Simulation summary

K2TiI2Cl4 [No. 139] by r2SCAN+rVV10 → E_f -1.82 eV atom⁻¹
HfZrCuZn [No. 216] by r²SCAN → interband imaginary permittivity ε″ at 0.5 eV 22, interband imaginary permittivity ε″ at 0.75 eV 26, interband imaginary permittivity ε″ at 1 eV 29, interband imaginary permittivity ε″ at 1.25 eV 26, interband imaginary permittivity ε″ at 1.5 eV 25, interband imaginary permittivity ε″ at 2 eV 19
Ba2Au3SnSb4 [P-4m2], 119Sn Mössbauer spectrum by r2SCAN+rVV10 → Sn Mössbauer shift δ (w.r.t. CaSnO3 or SnO2) 2.62 mm/s, QS(Sn) 1.48 mm/s, Vzz at the Sn nucleus -17.9 ×10²¹ V/m², (Vxx − Vyy)/Vzz at the Sn site 0.00
Cu2MnSnSeS3 [Cm] by HSE06 → calculated Eg 1.22 eV
Pd2Pt5Bi [No. 55] by r²SCAN → bare intraband plasma frequency ħω_p 3.45 eV, smallest principal value of unscreened ħω_p 3.17 eV, lowest plasmon energy ħω_pl 21.97 eV, quasi-static Q_LSPR (−ε1/ε2) at 633 nm 0.46, solar-weighted absorptance of an optically thick sample 31 %, light transmittance τv of a 10 nm layer 19 %
Y9Mg5Pt4 [P4/mmm] by r²SCAN → interband imaginary permittivity ε″ at 0.5 eV 89, interband imaginary permittivity ε″ at 0.75 eV 46, interband imaginary permittivity ε″ at 1 eV 29, interband imaginary permittivity ε″ at 1.25 eV 22, interband imaginary permittivity ε″ at 1.5 eV 20, interband imaginary permittivity ε″ at 2 eV 13
Y2TiSnO7 [No. 74] by HSE06 → calculated direct gap Eg^dir 4.83 eV, calculated band gap with SOC 4.61 eV, calculated min. direct gap (incl. SOC) 4.83 eV
CaInSb [No. 63] by r2SCAN+rVV10 → DOS-weighted average of E − EF over occupied Sb 5p states -2.67 eV